[rev-vdW-DF2 on r²SCAN+rVV10 geometries] one Ga adatom on free-standing monolayer h-BN with a tetravacancy (one N and its three neighbours removed) whose 6 rim atoms each hold one H (remark: the same calculation in r2SCAN+rVV10 missed its lab check): binding energy (at its deepest site, against the free atom, positive if bound) = 0.46 eV, energy relative to the free atom (at the transition state for passing through) = 0.62 eV, energy relative to an adatom on the pristine sheet (at its deepest site) = -0.15 eV, energy relative to an adatom on the pristine sheet (at the transition state for passing through) = 0.93 eV
[HSE06+rVV10 on r²SCAN+rVV10 geometries] one Pt atom on free-standing pristine graphene, at 4% biaxial tension (remark: the same calculation in r2SCAN+rVV10 missed its lab check): binding energy (at its deepest site, against the free atom, positive if bound) = 1.93 eV, energy relative to the free atom (at the transition state for passing through) = 4.64 eV
[r2SCAN meta-GGA] Al [No. 225], Mo_Al-N_i pair, 108-site supercell, 2.12 Å apart, sharing no host neighbours, N beside 3 Al (remark: not checked against measurements; the interaction reaches far, so further shells and periodic images may matter): binding energy (positive if they attract) = -0.834 eV
[HSE06+rVV10 on r²SCAN+rVV10 geometries] one Mn atom on free-standing graphene with a single C vacancy (remark: the same calculation in r2SCAN+rVV10 missed its lab check): binding energy (at its deepest site, against the free atom, positive if bound) = 5.12 eV, energy relative to the free atom (at the transition state for passing through) = -2.29 eV, energy relative to an adatom on the pristine sheet (at its deepest site) = -5.09 eV, energy relative to an adatom on the pristine sheet (at the transition state for passing through) = -2.26 eV
[HSE06+rVV10 on r²SCAN+rVV10 geometries] one copper atom on an unsupported GaS monolayer with one sulfur vacancy on the upper side (remark: the same calculation in r2SCAN+rVV10 missed its lab check): binding energy (at its deepest site, against the free atom, positive if bound) = 2.51 eV, energy relative to the free atom (at the transition state for passing through) = -0.77 eV, energy relative to an adatom on the pristine sheet (at its deepest site) = -1.86 eV, energy relative to an adatom on the pristine sheet (at the transition state for passing through) = -0.11 eV
[RPBE on r²SCAN+rVV10 geometries] one Ta atom on free-standing monolayer GaS with one S vacancy in the upper face (remark: the same calculation in r2SCAN+rVV10 missed its lab check): binding energy (at its deepest site, against the free atom, positive if bound) = 5.42 eV, energy relative to an adatom on the pristine sheet (at its deepest site) = -3.05 eV
[RPBE on rescaled r²SCAN geometries] Cu [No. 225], Ag-F complex formed by replacing two Cu atoms with one Ag and one F, 108-site supercell, 2.80 Å apart, on lattice sites 2.53 Å apart, sharing no host neighbours (remark: the same calculation in r2SCAN missed its lab check on indium's pairs in Cu and Ag): binding energy (positive if they attract) = 0.146 eV
[RPBE on r²SCAN+rVV10 geometries] single Rh atom on free-standing ML 1H-MoS2 with a pair of nearest-neighbour vacant S columns (remark: the same calculation in r2SCAN+rVV10 missed its lab check): binding energy (at its deepest site, against the free atom, positive if bound) = 4.11 eV, energy relative to the free atom (at the transition state for passing through) = -2.23 eV, energy relative to an adatom on the pristine sheet (at its deepest site) = -1.76 eV, energy relative to an adatom on the pristine sheet (at the transition state for passing through) = 0.12 eV